Within GGA-PBEsol, δ′-NbN in P63/mmc (+0.75% uniaxial strain along [1-100]) is found to have a density of states within about 0.2 eV of the Fermi energy of 0.208 states/eV per atom, a ⟨v<sub>F</sub>⟩ of 4.733 10⁵ m/s, a strain energy per atom of 0.966 meV atom⁻¹ and a uniaxial stress σ (positive in tension) of 3.829 GPa. Within GGA-PBEsol, CaMgAgAuZn in C222<sub>1</sub> is found to have a density of states within about 0.2 eV of the Fermi energy of 0.487 states/eV per atom. CdBe<sub>2</sub>S<sub>2</sub>Se in C222 was studied in r²SCAN, where its electron effective mass equals 0.29 m0. intermetallic MgHfRuPt in F-43m was studied in PET-MAD-S 1.6 (machine-learned potential), where its E<sub>form</sub> equals -0.8 eV atom⁻¹. Pd4AgAl5 in P4/mmm was studied in HSE, where its volume per atom equals 15 Å^3/atom. the magnesium zinc oxide Mg<sub>3</sub>ZnO<sub>4</sub> in Imm2 was studied in GGA-PBEsol, where its volume per atom equals 11 Å^3/atom. Within r²SCAN, the titanium hafnium tantalum germanide TiHfTaGe<sub>6</sub> in P2 (P = 1.5 GPa) is found to have a volume per atom of 16 Å^3/atom. intermetallic InAlZn<sub>2</sub> in P4/mmm (constrained to the InAlSn<sub>2</sub> lattice) was studied in optB88-vdW, where its density of states within about 0.2 eV of the Fermi energy equals 0.488 states/eV per atom and its ⟨v<sub>F</sub>⟩ equals 9.495 10⁵ m/s.